formula & symmetry & functional & net spin moment [μ_B/atom] \\
\hline
CsGa(SeO3)2 & R-3m & r²SCAN & 0.0 \\